Computed values

Formula & Case & Method & Si-O distance at the transition state (a bond that the reaction forms) [Å] & N-Si distance at the transition state (a bond that the reaction forms) [Å] & Si-N distance at the transition state (a bond that the reaction breaks) [Å] & O-Si distance at the transition state (a bond that the reaction breaks) [Å] \\
\hline
bare α-quartz SiO2(0001), closed by siloxane bridges & reaction SiH(NMe2)3 → SiH(NMe2)2* + NMe2* (dissociative adsorption), 1.44 nm² cell & r²SCAN+rVV10 & 1.71 & 1.72 & 3.89 & 2.61 \\